[RPBE//r2SCAN+rVV10] OH-functionalized amorphous SiO2 at 4.1 OH/nm², etch step (*O)2SiF2 + Cl2(g) → (*O)SiClF2 + *OCl (Cl2 breaking the Si-O back bond; once the site has reacted with 1 HF), at the Si that starts bonded to F at 1.57, F at 1.58, O at 1.61 and O at 1.61 Å, whose 1.61 Å bond breaks, 1.45 nm² cell (remark: r2SCAN+rVV10 missed its lab check on barriers; a lower path may exist; one patch of a glass that a learned potential made; one site of one small amorphous model; the surface is metastable, as it has a lower form): activation energy from the adsorbed state = 2.61 eV, energy of the transition state with respect to the infinitely separated reactants = 2.72 eV, reverse activation energy = 1.73 eV, overall reaction barrier, taken as the greatest climb from any state to one after it = 2.72 eV
[r2SCAN+rVV10] H-terminated Si(001)-(2×1) under −1.5% biaxial strain, reaction Ge2H6(g) + H* → GeH3* + GeH4(g) (exchange with a surface group; the molecule's Ge atom gives one of its own H atoms to the leaving group, and takes the surface's) at a surface Si atom, 2.29 nm² cell (remark: not checked against measurements): activation energy from the adsorbed state = 1.75 eV, E_TS − E(separated reactants) = 1.43 eV, reverse barrier height with respect to the products in their adsorbed state = 1.72 eV, overall activation energy, largest rise from any state to a later one, with desorption included = 1.75 eV